DFT results

## Cu<sub>2</sub>NiSi (114) surface in I-4m2, spin-restricted
DFT (r2SCAN) results
γ<sub>surf</sub>: 1.63 J m-2

## Hf<sub>3</sub>O (10-11) surface in R-3c
DFT (r2SCAN) results
γ<sub>surf</sub>: 2.24 J m-2

## RuIrGa<sub>3</sub> (110) surface in I4mm
DFT (r2SCAN) results
γ<sub>surf</sub>: 1.25 J m-2

## K<sub>3</sub>LuF<sub>6</sub> (111) surface in Ia-3
DFT (r2SCAN) results
γ<sub>surf</sub>: 0.32 J m-2

## Cd<sub>3</sub>(CO<sub>3</sub>)<sub>2</sub> (10-17) surface in R-3c
DFT (r2SCAN) results
remark: perhaps lowered by a distortion
γ<sub>surf</sub>: 0.17 J m-2

## Ir<sub>2</sub>B (001) surface in P2<sub>1</sub>/m
DFT (r2SCAN) results
γ<sub>surf</sub>: 2.50 J m-2

## V<sub>3</sub>Co<sub>4</sub>Be<sub>7</sub>Si (331) surface in Fm-3m
DFT (r2SCAN) results
γ<sub>surf</sub>: 2.97 J m-2

## Zr4Pt5Sn4 in P-43m, (100) surface
DFT (r2SCAN) results
γ<sub>surf</sub>: 1.57 J m-2

## PdIn<sub>16</sub>Ge<sub>7</sub>S<sub>32</sub> (101) surface in C2/m
DFT (r2SCAN) results
γ<sub>surf</sub>: 0.21 J m-2

## HfMoSi (110) surface in Pnma
DFT (r2SCAN) results
γ<sub>surf</sub>: 2.63 J m-2

## YScSe<sub>3</sub> (10-17) surface in R3c
DFT (r2SCAN) results
γ<sub>surf</sub>: 0.61 J m-2

## NaAlSe2 in I4/mcm, (100) surface
DFT (r2SCAN) results
γ<sub>surf</sub>: 0.19 J m-2

## BiPdTe (11-23) surface in P6<sub>3</sub>/mmc
r2SCAN+rVV10 results
remark: perhaps lowered by a distortion
γ<sub>surf</sub>: 0.15 J m-2

## double perovskite Ba<sub>2</sub>YBiO<sub>6</sub> (110) surface in Fm-3m
DFT (r2SCAN) results
γ<sub>surf</sub>: 1.19 J m-2

## half-Heusler ZrPtSn (110) surface
r2SCAN+rVV10 results
γ<sub>surf</sub>: 2.15 J m-2

## ZrSnTe (001) surface in P4/nmm
r2SCAN+rVV10 results
γ<sub>surf</sub>: 0.56 J m-2